First-principles data

At the PBEsol level, tetragonal KYHf₂O₆ (No. 123) (remark: doubtful) shows a hole effective mass (harmonic mean over directions) of 1.245 m_e.